First-principles data

Crystal, Symmetry, System, Method, Mean surface energy [J/m²], Mean tensile surface stress averaged over directions [N/m]
V2PdC, R-3m, "(10-11) surface, ending in Pd over V and, on the other side, ending in V over C", r2SCAN meta-GGA, 2.43, 1.6